At the optPBE-vdW level, a (100)-oriented slab of Sr2NiO3Cl (thickness ≈ 8 Å, Mn substituted for the outermost Ni) shows a net magnetic moment μ of 0.36 μB per atom.

At the HSE level, a neutral O monovacancy (V_O) (6-fold site) in barium metatantalate (space group P4/mmm) (cell size N_atoms = 36) (remark: doubtful: the moment doesn't fit the electron count, so bands are partly filled on this k-mesh) shows a computed max. energy gap near EF of 2.806 eV, a computed energy of the lowest unoccupied state relative to the highest occupied state of 0.000 eV, a total spin magnetic moment of the cell of 1 μB and a maximum site-projected spin moment of 0.030 μB. Experimentally, undoped BaTa2O6 (orthorhombic) has a band gap of 4.1 eV.

According to rSCAN, B48C11As (space group Cm) has a computed max. energy gap near EF of 2.929 eV and a computed energy of the lowest unoccupied state relative to the highest occupied state of 0.000 eV.

At the HISS level, the (100) surface of RuNi4Al5 (space group C2/m) (17.8 Å film) shows a work function of 4.28 eV.

At the r2SCAN+D3(BJ) level, the (10-11) surface of LaLuO3 (space group R-3) (9.6 Å film) shows a computed band gap of 3.19 eV. As measured, bulk LaLuO3 (perovskite, Pnma) has an optical gap of 5.6 eV.

According to HSE, a sheet of CrPO5 (space group P4/n) (1 layer) has an EA of 5.27 eV.

At the GGA-PBEsol level, SnGeSi5C (space group I-4) shows an elastic Debye temperature θD of 512.5 K.

At the r²SCAN level, Mg4ScTi3Rh4Pt4 (space group P-42m) shows a volume per atom of 15.3 Å³ per atom.

According to HSE, La4Cu8Ge2SbP5 (space group Fmm2) has a computed band gap of 0.00 eV.

According to SCAN+rVV10, La2Pd4Ga3Si (space group C222) has a near-Fermi-level density of states (DOS, window half-width ≈ 0.4 eV) of 0.544 states/eV per atom.

According to GGA-PBEsol, Al4PAsSb2(010) surface (space group Cm) (6.2 Å thin film) has a surface formation energy of 0.74 J m-2.

According to HSE, a neutral Br-on-Pd antisite (Br_Pd) in K5PdO2Br (space group P4/mmm) (36-atom cell, chemical potentials of the pure elements) (remark: doubtful: it includes the strain energy of another functional's geometry) has a ΔEf of 0.53 eV.

According to DFT-LDA, the (001) surface of Sc2NiAl4Si2 (space group I4/mmm) (9.3 Å film) has a near-Fermi-level density of states (DOS, window half-width ≈ 0.2 eV) of 0.674 states/eV per atom.

According to GGA-PBEsol, a neutral Mn-on-Zn antisite in TaMn4Zn (space group F-43m) (24-atom cell, from the pure elements) (remark: doubtful) has a ΔEf of -0.14 eV.

At the HSEsol level, Ca2WO5(001) surface (space group C2) (5.4 Å thin film) shows a computed band gap of 4.76 eV.

At the HSE level, neutral interstitial N (N_i) in SrIr4Zn8 (space group C2/m) (cell size N_atoms = 26) shows a near-Fermi-level density of states (DOS, window half-width ≈ 0.4 eV) of 0.287 states/eV per atom.

At the PET-MAD-S 1.6 (machine-learned potential) level, Zr3Se2 (space group I4/mmm) shows a volume per atom of 22.1 Å³ per atom.

According to HSE, Cl substituting for N (Cl_N) in chalcopyrite-type CuPN2 (1 out of 16) has a substitutional energy of 5.08 eV.

At the rVV10 level, a neutral Ti vacancy in Ti3VTe8 (space group R-3m) (24-atom cell, from the pure elements) shows a ΔEf of 3.08 eV.

At the LDA (VWN) level, ScZr3Cu4(110) surface (space group P4/mmm) (11.3 Å thin film) shows a computed band gap of 0.00 eV.

At the SevenNet-0 (machine-learned potential) level, Ni2CuIn (space group I4/mmm) shows a formation energy from the elements of -0.08 eV/atom.

At the HSE level, AgRhAl4Cu4 (space group P4/m) shows a computed band gap of 0.00 eV.

According to DFT-LDA, a neutral Se vacancy (site 3 of 4) in WMoSe4 (space group R3m) (24-atom cell, from the pure elements) (remark: doubtful: it includes the strain energy of another functional's geometry) has a ΔEf of 3.35 eV.

At the HISS level, Mn6Co5Pt(001) surface (space group Immm) (6.1 Å thin film) shows a net magnetic moment μ of 2.83 μB per atom.

At the PET-OMat-S (machine-learned potential) level, Fe7GaAl4 (space group P-3m1) shows an elastic constant C44 of 49.40 GPa, an isotropic Poisson ratio (VRH) of 0.288, a longitudinal acoustic velocity (polycrystalline average) of 5.556 km s⁻¹, a S-wave velocity of the polycrystalline material of 3.029 km s⁻¹ and an elastic Debye temperature θD of 435.9 K.

According to GGA-PBEsol, Y2ScAlO6 (space group R-3) has a volume per atom of 11.2 Å³ per atom.

At the r2SCAN+D3(BJ) level, Mg2VI6 (space group C2/m) shows a cell parameter a of 18.14 angstrom, a unit-cell parameter b of 4.129 angstrom, a c-axis length of 8.371 angstrom, a mass density of 4.708 g/cm^3, a mean nearest-neighbor separation of 2.881 angstrom and a lattice angle β of the conventional cell of 104.4 degrees.

At the PET-OMAD-S (machine-learned potential) level, InGaS2 (space group C2/c) shows a volume per atom of 23.2 Å³ per atom.

At the GGA-PBEsol level, Ti8Ta4Co3Ni (space group I4/mmm) shows a near-Fermi-level density of states (DOS, window half-width ≈ 0.4 eV) of 0.977 states/eV per atom and a mixing energy relative to Ti2TaNi and Ti2TaCo in the P4/mmm structure of -1.867 meV atom⁻¹.

At the r²SCAN level, potassium hexafluoroiridate(IV) (space group P-3m1) shows a maximum site-projected spin moment of 0.603 μB.

At the PET-OMat-S+D3(BJ) (machine-learned potential) level, a neutral Li vacancy (site 1 of 2) in Li2YScSe4 (space group P2/m) (32-atom cell, from the pure elements) shows a ΔEf of 2.66 eV.

According to MEAM (force field), Co5Pd3 (space group P3m1) has a volume per atom of 12.6 Å³ per atom.